MACE-MPA-0 (machine-learned potential) predicts that monoclinic AlSbSe4 (C2/m, No. 12) (remark: doubtful: it includes the strain energy of another functional's geometry) has a ΔE_f of -0.37 eV atom⁻¹. rVV10 predicts that trigonal ReNbSTe3 (P3m1, No. 156) has a ΔE_f of -0.17 eV atom⁻¹. r²SCAN gives rhombohedral Al3GaP3As (R3m, No. 160) a ΔE_f of -0.66 eV atom⁻¹. OFR2 gives hexagonal PbCdLa (P63mc, No. 186) a ΔE_f of -0.51 eV atom⁻¹.